Calculated properties

At the r2SCAN+D3(BJ)+SOC level, Cu2CdSnSe3S (Cm) shows an energy of mixing from Cu2CdSnSe4 and Cu2CdSnS4 in the I-42m structure of 1.802 meV/atom.